According to r²SCAN+rVV10, Si2Cl6 adsorbed on a full inhibitor layer of (dimethylamino)trimethylsilane (bound by SiMe3(NMe2) + H* → SiC3H9* + C2H7N; 2.8 per nm²) on amorphous SiO₂ with 4.1 OH/nm² (1.45 nm² cell) (remark: one patch of a glass that a learned potential made; the slab has a lower form) has a shortest distance from the molecule's Cl to an inhibitor's H of 2.81 Å, a height of the precursor's Si above the undisturbed layer's top heavy atom of 1.3 Å and a net Bader charge of the adsorbed molecule of 0.00 e.
At the r²SCAN+rVV10 level, MoOCl4 adsorbed on a full inhibitor layer of aniline (bound by aniline + OH* → C6H6N* + H2O; 4.5 per nm²) on amorphous Al2O3 with 7.2 OH per nm² (1.11 nm² cell) (remark: one patch of a glass that a learned potential made; the adsorbed precursor is ionized, so this holds only at about one per cell; the slab has a lower form) shows a shortest distance from the molecule's Cl to an inhibitor's H of 2.81 Å, a height of the precursor's Mo above the undisturbed layer's top heavy atom of 2.0 Å and a net Bader charge of the adsorbed molecule of -0.49 e.
At the r²SCAN+rVV10 level, dichlorobis(cyclopentadienyl)hafnium adsorbed on a full inhibitor layer of acetic acid (bound by AcOH → C2H3O2* + ½ H2; 7.6 per nm²) on clean ruthenium (0001) surface (1.57 nm² cell) shows a shortest distance from the molecule's Cl to an inhibitor's H of 2.95 Å, a height of the precursor's Hf above the undisturbed layer's top heavy atom of 4.3 Å and a net Bader charge of the adsorbed molecule of 0.00 e.
According to r²SCAN+rVV10, MoCl5 adsorbed on a full inhibitor layer of acetic acid (bound by AcOH → C2H3O2* + ½ H2; 6.8 per nm²), less one molecule per cell, on bare Co(0001) (1.47 nm² cell) (remark: it binds more strongly between the inhibitors; the adsorbed precursor is ionized, so this holds only at about one per cell) has a shortest distance from the molecule's Cl to an inhibitor's H of 2.49 Å, a height of the precursor's Mo above the undisturbed layer's top heavy atom of 2.2 Å and a net Bader charge of the adsorbed molecule of -0.82 e.
According to r²SCAN+rVV10, MoOCl4 adsorbed on a full inhibitor layer of butanal (bound by butanal → C4H7O* + ½ H2; 5.9 per nm²) on clean molybdenum (110) surface (1.54 nm² cell) (remark: the adsorbed precursor is ionized, so this holds only at about one per cell) has a shortest distance from the molecule's Cl to an inhibitor's H of 2.67 Å, a height of the precursor's Mo above the undisturbed layer's top heavy atom of 1.4 Å and a net Bader charge of the adsorbed molecule of -0.86 e.
According to r²SCAN+rVV10, dichlorobis(cyclopentadienyl)hafnium adsorbed on a full inhibitor layer of acetic acid (bound by AcOH → C2H3O2* + ½ H2; 6.7 per nm²), less one molecule per cell, on clean copper (111) surface (1.48 nm² cell) (remark: the inhibitors move aside, over an unknown barrier) has a shortest distance from the molecule's Cl to an inhibitor's H of 2.66 Å, a height of the precursor's Hf above the undisturbed layer's top heavy atom of 2.3 Å and a net Bader charge of the adsorbed molecule of 0.02 e.
At the r²SCAN+rVV10 level, WCl5 adsorbed on a full inhibitor layer of acetylacetone (enol) (bound by Hacac → C5H7O2* + ½ H2; 2.7 per nm²) on clean tungsten (110) surface (1.48 nm² cell) (remark: the adsorbed precursor is ionized, so this holds only at about one per cell) shows a shortest distance from the molecule's Cl to an inhibitor's H of 2.73 Å, a height of the precursor's W above the undisturbed layer's top heavy atom of 3.0 Å and a net Bader charge of the adsorbed molecule of -0.56 e.
According to r²SCAN+rVV10, TiCl4 adsorbed on a full inhibitor layer of aniline (bound by aniline → C6H6N* + ½ H2; 4.5 per nm²) on clean (100)-oriented TiN surface (1.78 nm² cell) (remark: its electronic state is in doubt; the adsorbed precursor has a lower state, perhaps behind a barrier) has a shortest distance from the molecule's Cl to an inhibitor's H of 2.89 Å, a height of the precursor's Ti above the undisturbed layer's top heavy atom of 3.5 Å and a net Bader charge of the adsorbed molecule of -0.25 e.
At the r²SCAN+rVV10 level, MoCl5 adsorbed on a full inhibitor layer of butylphosphonic acid (bound by BuPO3H2 + H* → PC4H10O3* + H2; 5.1 per nm²) on Si(100)-(2×1), with one H on each dimer atom (1.18 nm² cell) shows a shortest distance from the molecule's Cl to an inhibitor's H of 2.74 Å and a height of the precursor's Mo above the undisturbed layer's top heavy atom of 2.2 Å.